## Ir2USi2 in P4/nmm
PBEsol results
remark: not the ground state
calculated energy gap: 0.00 eV
lab value: band gap = 0 eV (CaBe2Ge2 type, a metal, no gap)